{"compound": "ScIn2N3", "space_group": "P3m1, #156", "method": "DFT-r2SCAN", "D_calc [g/cc]": 5.85, "energy above the convex hull of competing phases [meV per atom]": 76, "atomisation energy per atom [eV per atom]": 4.58, "total density of states (TDOS) at E_F [per eV per atom]": 0.05}
{"compound": "Ca3La12Ni5N15", "space_group": "P2, #3", "system": "(010) face", "method": "DFT-r2SCAN", "E_surf [J m⁻²]": 0.89}
{"compound": "V3MnB8", "space_group": "P6/mmm, #191", "method": "DFT-r2SCAN", "volume [Å3/atom]": 7.8}
{"compound": "Ge2MoS7", "space_group": "P2, #3", "method": "DFT-r2SCAN", "calculated lowest direct bandgap [eV]": 1.78}
{"compound": "PtTi3O8", "space_group": "Pmmm, #47", "method": "DFT-HSE06", "calculated lowest direct bandgap [eV]": 1.93, "calculated energy gap including spin-orbit interaction [eV]": 1.72, "D_calc [g/cc]": 6.20, "energy above the convex hull of competing phases [meV per atom]": 27}
{"compound": "LaScHfO5", "space_group": "Fdd2, #43", "method": "PET-MAD, harmonic, on a structure that the potential relaxed and DFT didn't", "lowest Γ-point optical phonon frequency from a machine-learned potential (negative if imaginary) [cm^-1]": 69, "highest zone-centre mode wavenumber from an ML force field neglecting LO/TO splitting [cm^-1]": 739, "lowest phonon frequency at cell-doubling wavevectors from a machine-learning potential (negative if imaginary) [cm^-1]": 46, "most negative phonon frequency (MLIP, 0 if no imaginary modes) [cm^-1]": 0, "maximum phonon frequency (machine-learning potential) [cm^-1]": 741, "mean phonon frequency ⟨ω⟩ (MLIP) [cm^-1]": 328}
{"compound": "RbKZrCl3F3", "space_group": "P-3", "method": "DFT-r2SCAN", "net spin moment [Bohr magnetons per atom]": 0.00}
{"compound": "CaMoO3", "space_group": "Cmcm", "observed": "CaMoO3 (Pnma): formation enthalpy -2.566 eV/atom", "method": "r2SCAN+U", "formation energy per atom [eV per atom]": -2.37}